EtOH adsorbed on amorphous SiO2 with 4.1 OH per nm², coverage 0.69 per nm², intact by r2SCAN+rVV10 (remark: this method missed its lab check; one small patch, and a learned potential made the glass; the surface is metastable, as it has a lower form) -> ΔE_ads (negative means binding) -1.00 eV